## La₂RuAl (#185)
r²SCAN results
σ_abs/V for a small spherical nanoparticle in water at λ = 400–700 nm: 12 μm²/μm³
σ_abs/V for a small spherical nanoparticle in water at λ = 700–1350 nm: 5.0 μm²/μm³